[RPBE] W at the symmetric (11-24)[1-100] tilt GB in Ru (hcp), 1.55 solute atoms per nm² (remark: the same calculation in r2SCAN missed its lab check): E_seg at the most stable site (reference: most stable site in bulk Ru, negative = bound) = -0.08 eV